We ran HSE06+D3(BJ) on SnBrI3 (space group #4) and found that its computed Eg (direct) is 2.778 eV.
We ran HSE on Cd3Zn2S3Te2 (space group #160) and found that its computed Eg (direct) is 0.734 eV and its directionally averaged hole effective mass (harmonic mean) is 0.340 m_e.
We ran HSE on Ca3STe2 (space group I4/mmm) and found that its computed Eg (direct) is 2.484 eV.
We ran RS-DDH on LiIO3 (lithium iodate) (space group #173) (at 10 GPa) and found that its computed Eg (direct) is 5.328 eV.